Simulation summary

According to r2SCAN+SOC, monoclinic Rb₃LaAc₂O₆ (rubidium lanthanum actinium oxide) (C2/m, no. 12) has a spin splitting of the valence band of 0.00 meV, a linear spin-splitting coefficient for holes of 0.00 eV Å, a SOC-induced conduction-band spin splitting of 0.00 meV and a spin-splitting coefficient α for conduction electrons of 0.00 eV Å.